| crystal | symmetry | system | functional | OH adsorption energy (RPA) [eV] |
|---|---|---|---|---|
| (101)-oriented intermetallic Pt4Cu3Ga surface | I4/mmm | sites: 2 | RPA, on RPBE's structures | 0.13 |
| NiGe2 | Cmce | (110) surface | RPA, on RPBE's structures | -0.14 |
| magnesium platinum titanium oxide (Mg2PtTi2O8) | C2/m | (100) facet, sites: 1 | RPA, on RPBE's structures | 1.43 |
| Nb3Au2TlC2 | P3m1 | (0001) surface, sites: 1 | RPA, on RPBE's structures | 0.38 |